Compound & Symmetry & System & Method & Maximum local spin moment [μ_B] \\
\hline
CCdMnSc$_{2}$ & P4/mmm & using the Sc$_{2}$MnAuC cell parameters & LDA & 0.000 \\